crystal	space group	system	theory	remark	result
MnP-type NiGe	-	(010) facet, slab thickness = 5.2 Å	DFT-PBE	-	work function 4.46 eV
2H-ScCuO$_{2}$	P6$_{3}$/mmc	P-on-O substitution, 6.25% P-doped	DFT-PBEsol	-	lattice constant a 3.217 Å; lattice constant c 11.29 Å; mean distance from the doped site to its nearest neighbour 2.132 Å; change in volume per atom 0.567 %
ScNbAlGaSb$_{2}$	Cm	-	DFT-PBEsol	-	density 6.843 g/cm³; mean distance to the nearest neighbour 2.807 Å; lattice constant a 7.882 Å; lattice constant b 7.902 Å; lattice constant c 7.707 Å; β of the conventional cell 104.8 °
BiGaO$_{3}$	R3c	-	DFT-PBE	-	calculated band gap 2.93 eV
K$_{4}$HfZrF$_{12}$	C2	-	DFT-HSE06	doubtful: it includes the strain energy of another functional's geometry	energy of mixing from K2HfF6 and K2ZrF6 in the C2/c structure -0.021 meV/atom
Li3Al2	R-3m	(0001) surface, 18.8 Å film	DFT-PBE	-	calculated band gap 0.00 eV
Ga$_{2}$TeSe	P3m1	-	PBE+D3(BJ)	-	hole mass (harmonic mean over directions) 0.175 m_e; shear modulus (Hill average) 17.85 GPa; Young's modulus (Hill average) 44.47 GPa; elastic constant C11 77.47 GPa; elastic constant C12 20.93 GPa
SrZnPF	-	(100) surface slab, around 8 Å in thickness	optB88-vdW	-	ionization energy 4.07 eV